Computed values

According to vdW-DF3-opt1, AgLiCdSiSe4 (I-4) has a V/N of 24.3 Å^3/atom.
At the DFT-HSE06 level, Fe4IrPdSi2 (P-4m2) shows a net magnetization of 1.41 Bohr magnetons per atom.
At the DFT-r2SCAN level, BaPt3Cu2 (P6/mmm) shows an enthalpy of formation of -0.57 eV per atom.
At the MS0 level, C23H11F5O2S2 (P-1) (at 1.5 GPa) shows a theoretical energy band gap of 1.58 eV.